Computed values

interface of β-Al₀.₅In₀.₂₅Ga₁.₂₅O₃ with β-(AlₓGa₁₋ₓ)₂O₃ (x = 0.375) (substrate: β-Ga₂O₃(2̄01))
functional: a dielectric-dependent hybrid + SOC
remark: this method failed a lab check: barrier for holes
hole barrier from the first layer into the second: 0.268 eV

Al0.25Ga0.75As0.5625P0.1875Sb0.25/Ge on Ge(110)
functional: HSE06 + SOC
hole barrier from the first layer into the second: -0.419 eV
theoretical first layer's gap: 1.379 eV
theoretical second layer's gap: 0.716 eV

YLuO3/PbZr0.75Sn0.25O3 on YLuO3(001)
functional: a dielectric-dependent hybrid + SOC
hole barrier from the first layer into the second: -0.235 eV
theoretical first layer's gap: 6.357 eV
theoretical second layer's gap: 3.521 eV

interface of AlₓGa₁₋ₓAs (x = 0.0625) with MgS₁₋ₓSeₓ (x = 0.1875) (substrate: In₀.₅Al₀.₅P(110))
functional: HSE06 + SOC
hole barrier from the first layer into the second: 2.362 eV
theoretical first layer's gap: 1.311 eV
theoretical second layer's gap: 4.111 eV

interface of SrZrₓSn₁₋ₓO₃ (x = 0.25) with LaScO₃ (substrate: LaScO₃(001))
functional: a dielectric-dependent hybrid + SOC
hole barrier from the first layer into the second: -0.584 eV
theoretical first layer's gap: 5.356 eV
theoretical second layer's gap: 6.168 eV

BiAl0.5Lu0.5O3/KTa0.5Nb0.5O3 on SrTiO3(001)
functional: a dielectric-dependent hybrid + SOC
hole barrier from the first layer into the second: 0.460 eV
theoretical first layer's gap: 3.419 eV
theoretical second layer's gap: 3.378 eV

interface of β-Al₀.₂₅In₀.₅Ga₁.₂₅O₃ with β-Al₀.₂₅In₀.₂₅Ga₁.₅O₃ (substrate: β-Al₀.₂₅In₀.₅Ga₁.₂₅O₃(010))
functional: a dielectric-dependent hybrid + SOC
remark: this method failed a lab check: barrier for holes
hole barrier from the first layer into the second: 0.077 eV

interface of CaZrO₃ with KₓAg₁₋ₓTaO₃ (x = 0.5) (substrate: KTaO₃(001))
functional: a dielectric-dependent hybrid + SOC
hole barrier from the first layer into the second: -0.585 eV
theoretical first layer's gap: 6.178 eV
theoretical second layer's gap: 3.576 eV

interface of CdₓMg₁₋ₓS (x = 0.125) with Ge₁₋ₓSnₓ (x = 0.09375) (substrate: GaAs(110))
functional: HSE06 + SOC
hole barrier from the first layer into the second: -3.182 eV
theoretical first layer's gap: 4.055 eV
theoretical second layer's gap: 0.366 eV

BaSnO3/LaSc0.5In0.5O3 on LaSc0.5In0.5O3(001)
functional: a dielectric-dependent hybrid + SOC
hole barrier from the first layer into the second: -0.591 eV
theoretical first layer's gap: 3.239 eV
theoretical second layer's gap: 6.361 eV

interface of CaZrO₃ with SrHfO₃ (substrate: CaZrO₃(001))
functional: a dielectric-dependent hybrid + SOC
hole barrier from the first layer into the second: 0.047 eV
theoretical first layer's gap: 6.155 eV
theoretical second layer's gap: 6.328 eV

interface of β-Ga₂O₃ with β-(InₓGa₁₋ₓ)₂O₃ (x = 0.125) (substrate: β-Ga₂O₃(001))
functional: a dielectric-dependent hybrid + SOC
remark: this method failed a lab check: barrier for holes
hole barrier from the first layer into the second: -0.010 eV